Task: estimate the r²SCAN+rVV10 result for P21/c-phase ZrO2 with 6.25% of cation sites Al, 3.12% of cation sites Si and 1.56% of O sites vacant to compensate charge (zero stress, one Zr29Al2SiO63 special quasirandom structure (SQS)) (remark: not checked against measurements; the monoclinic phase is strongly distorted).
Answer: mean optical permittivity 4.69

Q: What does GGA-PBEsol give for tetragonal (P42/nmc) HfO2:Ca with Ca at a cation-site fraction of 3.12% and compensating V_O at an O-site fraction of 1.56% (polar-phase (001) in-plane lattice, ε_∥ = 0%, this phase in its lowest-energy epitaxial orientation, single quasirandom Hf31CaO63 supercell) (remark: not checked against measurements)?
A: The mean optical permittivity is 5.08.